With DFT-r2SCAN, we obtain for ZnO (wurtzite), Ca content 25% of cation sites (film orientation (0001), biaxial strain +1%, one Zn$_{36}$Ca$_{12}$O$_{48}$ SQS, switching path: uniform, via layered hexagonal) (remark: not checked against measurements) a switching barrier of 129.4 meV per formula unit, an energy of the reversed state relative to the start, with the dopants left in place of 4.6 meV per formula unit and a spontaneous polarization (half the charge switched along c) of 65.0 μC/cm².
With DFT-PBEsol, we obtain for polar orthorhombic (Pca21) HfO2 with Sr on 6.25% of the cation sites and compensating vacancies on 3.12% of the O sites ((111) film at -2% biaxial strain, one quasi-random Hf30Sr2O62 cell, uniform polarization reversal with the polar and spacer layers swapping roles) (remark: not checked against measurements) a switching barrier of 71.2 meV per formula unit, an energy of the reversed state relative to the start, with the dopants left in place of 63.6 meV per formula unit and a spontaneous polarization (half the charge switched along c) of 47.7 μC/cm².
With DFT-r2SCAN, we obtain for HfO$_{2}$:Y (Pca2₁, 6.25% cation-site substitution, 1.56% of O sites vacant for charge balance) (Hf$_{30}$Y$_{2}$O$_{63}$ SQS (one configuration), (001) film strained biaxially by -1%, collective polarization reversal, anions crossing the cation planes, Pbcm-mediated) (remark: not checked against measurements) a switching barrier of 173.1 meV per formula unit, an energy of the reversed state relative to the start, with the dopants left in place of 3.0 meV per formula unit and a spontaneous polarization (half the charge switched along c) of 67.9 μC/cm².
With DFT (LDA), we obtain for Zn and Hf co-doped wurtzite AlN (16.7% and 16.7% of cation sites, respectively) ((0001) film, ε$_{xx}$ = ε$_{yy}$ = -3%, single SQS cell (Al$_{32}$Zn$_{8}$Hf$_{8}$N$_{48}$), lowest unconstrained switching pathway found, 48 f.u. switched) (remark: not checked against measurements) a switching barrier of 71.6 meV per formula unit.
With r²SCAN+rVV10, we obtain for ZrO$_{2}$:La (Pca2₁, 6.25% cation-site substitution, 1.56% of O sites vacant for charge balance) (Zr$_{30}$La$_{2}$O$_{63}$ SQS (one configuration), (111) film strained biaxially by -1%, collective polarization reversal, anions crossing the cation planes, Pbcm-mediated) (remark: not checked against measurements) a switching barrier of 118.8 meV per formula unit, an energy of the reversed state relative to the start, with the dopants left in place of 7.6 meV per formula unit, a spontaneous polarization (half the charge switched along c) of 64.2 μC/cm² and a spontaneous polarization (normal to the film) of 37.8 μC/cm².
With DFT (LDA), we obtain for Mg and Si co-doped wurtzite AlN (8.33% and 8.33% of cation sites, respectively) (film orientation (0001), biaxial strain -3%, one Al$_{40}$Mg$_{4}$Si$_{4}$N$_{48}$ SQS, switching path: uniform, via layered hexagonal) (remark: not checked against measurements) a switching barrier of 644.5 meV per formula unit, an energy of the reversed state relative to the start, with the dopants left in place of 1.9 meV per formula unit and a spontaneous polarization (half the charge switched along c) of 151.8 μC/cm².
With HSE06 on r²SCAN+rVV10 geometries, we obtain for polar o-HfO$_{2}$ with 6.25% of the cations replaced by Ce ((001) layer under equibiaxial strain of +1%, one Hf$_{30}$Ce$_{2}$O$_{64}$ special quasi-random cell, domain-wall-free switching with interchange of spacer and polar sublayers) (remark: not checked against measurements; probably an upper bound) a switching barrier of 71.1 meV per formula unit.
Calculations on Al$_{0.75}$Sc$_{0.25}$N (wurtzite), Zr content 6.25% of cation sites, compensating cation vacancies 2.08% of cation sites (film orientation (0001), biaxial strain -2%, one Al$_{32}$Sc$_{12}$Zr$_{3}$N$_{48}$ SQS, switching path: uniform, via layered hexagonal) with r²SCAN+rVV10 (remark: not checked against measurements) yield a switching barrier of 322.9 meV per formula unit, an energy of the reversed state relative to the start, with the dopants left in place of 9.9 meV per formula unit and a spontaneous polarization (half the charge switched along c) of 114.8 μC/cm².